Computed values

Calculations on As substituting for Se (site 1 of 4) in Zn3Ga2Se6 (R3) (1 in 18) with r²SCAN+SOC (remark: doubtful: it includes the strain energy of another functional's geometry) yield a substitution energy of 1.9 eV.
With DFT-LDA, we obtain for a Ti dopant on a Pd site in pyrite-type palladium diselenide (1 of 8 replaced) (remark: doubtful: it includes the strain energy of another functional's geometry) a substitution energy of -1.8 eV.
With SOGGA, we obtain for Sn substituting for Ti (site 3 of 4) in HfTi4C2N3 (R3m) (1 in 16) (remark: doubtful: it includes the strain energy of another functional's geometry) a substitution energy of 6.1 eV.
With SCAN+rVV10, we obtain for a Si dopant on a Ga site (site 3 of 4) in rhombohedral Ga4Al3P2As5 (R3m) (1 of 12 replaced) (remark: doubtful: it includes the strain energy of another functional's geometry) a substitution energy of 1.6 eV.
Calculations on an Al dopant on a Pt site in Cu3Au-type PtNi3 (1 of 8 replaced) with r2SCAN meta-GGA yield a substitution energy of -1.1 eV.
With HSE06 hybrid DFT, we obtain for Re substituting for Zn in Ag2ZnSiO4 (Pc) (1 in 4) (remark: doubtful: two programs disagree under PBEsol) a substitution energy of 3.9 eV.
With TPSS, we obtain for a Sb dopant on a Bi site (site 3 of 3) in monoclinic Bi3InS6 (Cm) (1 of 9 replaced) (remark: doubtful: it includes the strain energy of another functional's geometry) a substitution energy of 0.3 eV.
Calculations on a Cl dopant on a S site (next to 2 Cu and 1 V) in orthorhombic RbCu2VS4 (Ama2) (1 of 16 replaced) with HSE06 hybrid DFT yield a substitution energy of -0.3 eV.
With r2SCAN meta-GGA, we obtain for an Y dopant on a Sc site (next to 3 Se and 3 Te) in triclinic Sc3Te2Se2 (P-1) (1 of 12 replaced) a substitution energy of -0.4 eV.
Calculations on Nb substituting for Sc (site 2 of 2) in Sc3ZrGa12 (P4/mmm) (1 in 6) with r2SCAN meta-GGA yield a substitution energy of 1.5 eV.
Calculations on a Nb dopant on a vanadium site in tetragonal V4Al5 (I4/mmm) (1 of 12 replaced) with DFT (PBEsol) yield a substitution energy of -0.1 eV.
Calculations on a Ta dopant on a Mo site in monoclinic W3Mo (C2/m) (1 of 8 replaced) with HSE06 hybrid DFT yield a substitution energy of -0.6 eV.
Calculations on a Pd dopant on a Zr site in cubic ZrV2O7 (zirconium vanadate) (Pa-3) (1 of 4 replaced) with r²SCAN+D3(BJ) yield a substitution energy of 11.2 eV.
Calculations on Rb substituting for K in K2HfH6 (P-62m) (1 in 12) with PET-OMAD-S (machine-learned potential) yield a substitution energy of 0.2 eV.
With rev-vdW-DF2, we obtain for Bi substituting for Sb in Ca2Pd6Sb3 (P31m) (1 in 9) (remark: doubtful: it includes the strain energy of another functional's geometry) a substitution energy of 0.7 eV.
With HSE06 hybrid DFT, we obtain for an In dopant on a Sr site in double perovskite strontium aluminum tantalate (Fm-3m) (1 of 8 replaced) a substitution energy of 6.1 eV.